Simulation summary

When CF2Mo2 [#164] is calculated with vdW-DF-cx, the volume is 12.3 Å³ per atom.